DFT results

Crystal; Symmetry; Method; Remark; Result
C13H12Cl2N2OZn; P-1, triclinic; r2SCAN+rVV10 shifted to the HSE06 gap; -; "calculated absorption onset relative to the band gap 0.04 eV; photon energy hν at the 10 per micron onset of direct absorption 3.04 eV; direct absorption coefficient at 589 nm 0.00 per μm; theoretical maximum power conversion efficiency of a 0.5 μm thick solar cell from direct absorption 5.2 %"
Mn2WGa; Fm-3m; r2SCAN meta-GGA; metallic, and in good metals electrons carry most of the heat; "ratio of bulk to shear moduli (K/G) 2.42; longitudinal wave velocity 4.68 km s⁻¹; shear wave velocity 2.42 km s⁻¹; vm 2.71 km s⁻¹; characteristic Debye temperature Θ 333 K; minimum lattice thermal conductivity κ_min 0.90 W m-1 K-1"